Calculated properties

beta-silicon nitride, C_N-C_Si associate, charge 0, spin 1/2, on the N site with 3 Si at a mean 1.73 Å, about Cs symmetry, nucleus: N with 1 C at 1.53 Å and 2 Si at 1.77 Å, 2.51 Å from the atom with the most spin, mean of 2 alike by PBEsol on HSE06 geometries (remark: the sign means little, as η is near 1) -> ¹⁴N nuclear quadrupole coupling constant -3.73 MHz
wurtzite GaN (P63mc), P on N's site next to interstitial F, charge 0, spin 1/2, about Cs symmetry, nucleus: N with 4 Ga at 1.93 to 1.98 Å, 3.19 Å from the atom with the most spin by PBEsol on HSE06 geometries (remark: this charge is never the stable one; the sign means little, as η is near 1) -> ¹⁴N nuclear quadrupole coupling constant -0.35 MHz
wurtzite AlN (P63mc), vacancy of N next to interstitial H, charge +1, spin 1/2, about C1 symmetry, nucleus: N with 4 Al at 1.85 to 1.90 Å, 1.85 Å from the atom with the most spin, mean of 2 alike by PBEsol on HSE06 geometries (remark: this charge is never the stable one; the sign means little, as η is near 1) -> ¹⁴N nuclear quadrupole coupling constant 0.17 MHz
sinoite (disilicon dinitride oxide), point defect Vac_Si, charge -3, spin 1/2, about C1 symmetry, nucleus: N with 3 Si at 1.69 to 1.75 Å, 2.79 Å from the atom with the most spin by r2SCAN on HSE06 geometries -> ¹⁴N nuclear quadrupole coupling constant -2.05 MHz, atomic spin population (Voronoi partitioning) 0.027 electrons